First-principles data

When the (230) face of ZnBe₃Te₄ (zinc beryllium telluride) (Pmn2₁) is calculated with DFT-r2SCAN, the valence band maximum below the vacuum level is 5.55 eV.
When the (20-1) face of Zn₄In₃GaAs₄Te₄ (P1) is calculated with r2SCAN+rVV10, the E_surf is 0.59 J/m2.
When Cr3Be3C (Fd-3m) is calculated with DFT-r2SCAN, the ρ is 4.85 g/cc, the formation energy with respect to competing phases is 76 meV/atom, the cohesive energy (E_coh) is 4.31 eV/atom and the electronic DOS g(EF) is 0.27 per eV per atom.
When Nd4SnBiON (Pmn21) is calculated with SCAN, the ρ is 7.04 g/cc and the electronic DOS g(EF) is 0.17 per eV per atom.